Computed values

LDA run on 6-layer WS₂ film with stacking AbA BcB AbA CaC BcB CaC, lettered from the bottom, sites lettered from the bottom, anions in capitals (remark: not checked against measurements) finished: van der Waals gap between the facing atomic planes of layers 1 and 2 from the bottom = 2.934 Å, van der Waals gap between the facing atomic planes of layers 2 and 3 from the bottom = 2.940 Å, van der Waals gap between the facing atomic planes of layers 3 and 4 from the bottom = 2.942 Å, van der Waals gap between the facing atomic planes of layers 4 and 5 from the bottom = 2.942 Å, van der Waals gap between the facing atomic planes of layers 5 and 6 from the bottom = 2.936 Å